Compound; System; Method; Remark; Thermodynamic charge transition level ε(+1/-1) referenced to the GaN valence band maximum [eV]
interstitial H near the interface of Si3N4 on GaN(1-100); 2.2 Å into the GaN from interface 2, bonded to 1 N at charge +1, bonded to 3 Ga at charge -1; r²SCAN; "one site in one model; one charge is only metastable; its rebonding leaves an atom further out short of a bond; the same calculation in HSE06 missed its lab check"; 2.39